Na2LiF3 (space group P-3m1), (10-10)-oriented surface, 11.0 Å thin film by PBE+D4 (remark: doubtful: it includes the strain energy of another functional's geometry) → surface energy 0.72 J/m2
InScO3 (space group C2/m), (100)-oriented surface, 11.5 Å thin film by LDA (remark: doubtful: it includes the strain energy of another functional's geometry) → surface energy 1.33 J/m2